Formula	Symmetry	Theory	V/N [A^3/atom]
CrTiSiC3	P3m1	MACE-MPA-0 (machine-learned potential)	11
BAl₆Sb₆As	R3m	GGA-PBEsol	27